Crystal & Symmetry & System & Theory & Remark & Result \\
\hline
RuCu3Al4 & P4/mmm & Ga substituting for Al, 1 in 16 & DFT (r2SCAN) & - & substitutional energy 0.62 eV \\
NbTi2Mo2S10 & Cm & - & DFT (LDA) & - & mean density of states in a window of roughly ±0.4 eV centred on E$_{F}$ 0.542 states/eV per atom \\
RhPCl$_{2}$ & - & Te replacing P in a sheet, site fraction 1/9 & MS1 & doubtful & electron affinity χ 5.30 eV \\
Cu$_{3}$Sn & P6$_{3}$/mmc, #194 & Sc replacing Sn, site fraction 1/6 & DFT (r2SCAN) & - & unit-cell parameter a 5.513 Å; c-axis lattice parameter 4.268 Å; avg. dopant–NN distance (12 neighbors) 2.762 Å; change in average atomic volume 0.027 % \\